DFT results

bare Ru(0001) surface relative to amorphous SiO2 with 4.1 OH nm⁻², initial uptake of triethylaluminium after the inhibitor aniline (100 Pa; a full layer wherever it stays), precursor at 10 Pa by transition-state theory on optB88-vdW//r2SCAN+rVV10 (no better than guessing on published processes) (remark: r2SCAN+rVV10 missed its lab check on sticking probabilities; first steps on ideal surfaces, not a film's selectivity; one patch of a glass that a learned potential made; the slab has a lower form; this approach missed its lab check on selectivity; uptake on Ru(0001) is rough) => log10(R_Ru(0001)/R_SiO2) for uptake at 150 °C 0.0, log10(R_Ru(0001)/R_SiO2) for uptake at 250 °C -0.1, log10(R_Ru(0001)/R_SiO2) for uptake at 350 °C -0.8